Simulation summary

| Crystal | Case | Functional | Remark | Result |
|---|---|---|---|---|
| dehydrated a-SiO2 surface carrying free OH groups (1.4 per nm²) alongside strained, exposed Si atoms | surface O atom (bonded to H and Si; donating an H bond to O; 2.5 Å below the adsorbate-free surface's top heavy atom) beside reacted CF3COOH (split into C2F3O2 (on Si) and H (on O)), adsorbed at a surface density of 0.69 × 10¹⁴ per cm² | r²SCAN ΔSCF on r²SCAN+rVV10 geometries | its lab check passed, but had no case like this; one small patch, and a learned potential made the glass; the surface is metastable, as it has a lower form; other products may be lower | O 1s core ionization energy (relative to the vacuum level of the surface with no adsorbate, calibrated using one experimental peak) 537.89 eV; binding energy offset of the oxygen 1s photoemission peak from the substrate's own peak -0.28 eV; O 1s BE shift from the substrate line (initial-state part only) -0.43 eV; O 1s final-state shift vs. the substrate line 0.15 eV |
| amorphous-phase InGaZnO4 | O atom (neighbours Ga at 1.85 Å (which has 5 O), In at 2.08 Å (4 O), In at 2.10 Å (6 O); 3.79 Å from the defect) at an O vacancy (charge 0; the missing O was bonded to 3 In and 1 Ga; nearest metals In at 1.9 Å, In at 2.0 Å, In at 2.5 Å, Ga at 2.5 Å and Ga at 2.9 Å) | HSE06 ΔSCF on r²SCAN geometries | not checked against measurements; a learned potential made the glass | ΔBE(O 1s) relative to the O mean in the defect-free film -0.26 eV |